With DFT-r2SCAN, we obtain for ILuS [R3̄m] (temperature: 300, carriers: holes, doping: 19) a second-best-axis μp at 300 K computed with AMSET of 9 cm2/V·s, an AMSET electrical conductivity at 300 K for a hole concentration of 10¹⁹ cm⁻³ of 37 S/cm, a valence-band deformation potential of 1.7 eV and an ε∞ (AMSET input) of 5.0.